ωB97M-V//r2SCAN+rVV10 run on β-phase Si3N4(0001) with surface group densities of 6.0 nm⁻² (NH2) and 6.0 nm⁻² (NH), reaction N-H* + Sb(NMe2)3 → N-Sb(NMe2)2* + HNMe2 (first ligand exchange), surface cell area 1.50 nm² (remark: r2SCAN+rVV10 missed its lab check on barriers; includes a rearrangement after desorption) finished: max(Ej − Ei) over all states i and later states j of the reaction path, including the desorbed state = 1.07 eV
LAK on r2SCAN geometries run on amorphous gallium zinc oxide with an atomic Ga:Zn ratio of 2:1, O atom (bonded to 1 Ga and 3 Zn; 2.84 Å from the defect) at an O vacancy with one H 3.5 Å away (charge -1; as H on metal; the missing O was bonded to 2 Ga and 1 Zn; the metals nearest to the vacant site are Ga at 1.3 Å, Ga at 1.8 Å, Zn at 2.1 Å, Ga at 3.2 Å and Ga at 3.5 Å) (remark: such values missed their lab check; a learned potential made the glass; metals trap two of the electrons) finished: ¹⁷O quadrupolar coupling constant C_Q = 1.95 MHz
r2SCAN with HSE06 band edges + a hydrogenic model with r2SCAN's band mass run on orthorhombic tritantalum pentanitride, K interstitial defect (K_i), K chemical potential of -0.75 eV relative to its elemental reference (remark: a lower state may be missing; not checked against measurements) finished: defect formation energy at the valence band maximum (q = 0) = 2.01 eV
r2SCAN-D4//ωB97X-D3(BJ) run on gas-phase dissociative electron attachment e⁻ + RhCp(vtms) → RhCp⁻ + SiMe3(vinyl), vtms: vinyltrimethylsilane (remark: not checked against measurements) finished: 0 K thermochemical threshold energy = 1.75 eV
G0W0@ωB97X-D3(BJ)//ωB97X-D3(BJ) run on gaseous Co(CO)4, name: tetracarbonylcobalt (remark: not checked against measurements) finished: negative of the energy of occupied level 13 relative to vacuum, counted from the highest, degenerate levels grouped = 19.6 eV, negative of the energy of occupied level 14 relative to vacuum, counted from the highest, degenerate levels grouped = 35.2 eV
r2SCAN run on cubic GaN (gallium(III) nitride) in F-43m, under uniaxial tension along [100], all other stress components relaxed finished: small-strain Young's modulus = 178 GPa
r2SCAN run on Mg at the (20-21)[1-210] symmetric tilt grain boundary of hcp Ru, substitutional at the most open Ru site, one solute per 0.72 nm² (remark: this method missed its lab check) finished: E_seg relative to a substitutional site in bulk Ru (negative if bound) = -0.99 eV
r2SCAN+rVV10//rev-vdW-DF2 run on the reaction TaCl5* → TaCl4* + Cl* on Al-terminated Al3Ta(110) precovered with 4.3 I per nm², 1.4 nm² cell (remark: the same calculation in rev-vdW-DF2 missed its lab check on clean surfaces' barriers; the layer rearranges into a higher form than its reference, and a lower one may exist; an adsorbed state may be short-lived) finished: reverse activation barrier from the separately adsorbed products = 0.92 eV
PBEsol run on alpha-cristobalite SiO2 (101) surface carrying 4.9 × 10¹⁴ single silanols/cm², band of the rock of CH3 bonded to N (mixed with the antisymmetric deformation of CH3 bonded to N; the highest in wavenumber of 3 such; 3 modes per cell) at the reacting site after the step Ge-O-H* + Hf(NMe2)4 → Ge-O-Hf(NMe2)3* + HNMe2 (earlier: GeCl4 binds at O-H and loses Cl as HCl, then H2O replaces the grafted group's Cl with OH, releasing HCl (three times)), 1.6 nm² supercell (remark: not checked against measurements; the product may have lower forms; rough, from few k-points) finished: IR band intensity per simulation cell (sum over both field directions parallel to the surface) = 130 km/mol
HSE06 run on interstitial H in the HfO2/Ge(001) interface region, 3.9 Å into Ge from interface 1, upper Ge(001)/HfO2 interface, 1 Ge bonds at q = +1, 1 Ge bonds at q = -1 (remark: one site in one model; one charge is only metastable; includes a wider rearrangement of the stack; not converged with the cell's size; its depth differs with its charge; this method missed its lab check) finished: +1/-1 CTL referenced to the VBM of amorphous HfO2 = 3.46 eV, energy from the +1/-1 transition level up to the amorphous HfO2 CBM = 2.10 eV
ωB97X-D3(BJ) run on gas-phase abstraction MoCp2Cl2 + H → MoCp2Cl + HCl finished: R_Mo–Cl (reacting bond in reactant 1) = 2.44 Å, Mayer bond order of the reacting Mo-Cl bond in the first reactant = 0.91, Hirshfeld partial charge on the Mo atom of the first reactant = 0.50 e
r2SCAN run on wurtzite ZnS alloyed with Ca at 8.33% of the cation sites, zero stress, single Zn44Ca4S48 SQS, lowest-energy unconstrained switching path found, 48 f.u. reversed (remark: not checked against measurements) finished: ferroelectric switching barrier = 68.6 meV per formula unit
r2SCAN run on substitutional fluorine impurity (F_O) in amorphous Ga2O3, on a threefold-coordinated O site with Ga neighbors at 1.83, 1.90 and 1.93 Å in the pristine host (remark: a learned potential made the glass; not checked against measurements; one site in one model) finished: Fermi level, counted upwards from the conduction band minimum, at which the ion takes two electrons and parts into a neutral O vacancy and a distant ion (charge +1) = 0.07 eV
harmonic transition-state theory on r2SCAN+rVV10//rev-vdW-DF2 run on SiH3Cl* → SiH3* + Cl*, Co/Si-terminated CoSi(100), 2.6 acac nm⁻² precoverage, 1.56 nm² cell, acac: acetylacetonate (remark: the same calculation in rev-vdW-DF2 missed its lab check on clean surfaces' barriers; the barrier may be too high, as the path starts above the reactants' lowest state; the slab's lower magnetic state isn't used) finished: log10 k_fwd (s⁻¹) at 200 °C = 5.2, log10 k_fwd (s⁻¹) at 300 °C = 6.5, log10 k_fwd (s⁻¹) at 400 °C = 7.4, lg(k_rev/s⁻¹) at 300 °C, site-normalised, unit coverages = 6.2, decadic logarithm of the reactive sticking coefficient at 300 °C in the absence of blocking by the layer = -4.3
rev-vdW-DF2 run on reaction AlCpI* → AlI* + (Cp)* on Al-terminated NiAl(100) (remark: this method missed its lab check; an adsorbate's ring lies on the surface, and has nearly left its metal; the barrier may be far too high, as the path may not begin at the reactant's lowest pose; further bonds break past the saddle) finished: barrier height from the adsorbed reactant to the transition state = 0.56 eV
optB88-vdW//rev-vdW-DF2 run on AlH2(CH3) adsorbed on Al/Cu-terminated θ-CuAl2 (101) slab (remark: the same calculation in rev-vdW-DF2 missed its lab check on binding energies) finished: Gibbs free energy change on adsorption (harmonic) at 200 °C and 10 Pa = -0.28 eV, Gibbs free energy change on adsorption (harmonic) at 300 °C and 10 Pa = -0.02 eV, Gibbs free energy change on adsorption (harmonic) at 400 °C and 10 Pa = 0.24 eV